Crystal; Space group; Functional; Bulk modulus [GPa]
monoclinic In3ZnMg2; Cm; r2SCAN; 45
hexagonal Ga5InSr5; P-6m2; r2SCAN; 36